Calculations on the reaction [C6H5N]H* + Hf(OiPr)4 → [C6H5N]Hf(OiPr)3* + iPrOH (Hf(OiPr)4 = tetraisopropoxohafnium) at a full inhibitor layer of aniline (bound by aniline → C6H6N* + ½ H2; 2.0 per nm²) on bare W(110) (1.48 nm² cell) with rev-vdW-DF2//r2SCAN+rVV10 (remark: not checked against measurements) yield an energy of the transition state with respect to the separated reactants of -0.91 eV, a surface reaction barrier starting from the adsorbed state of 0.67 eV, an energy change of reaction from isolated reactants to adsorbed products of -1.05 eV and a ΔE, separated reactants → separated products of -1.04 eV.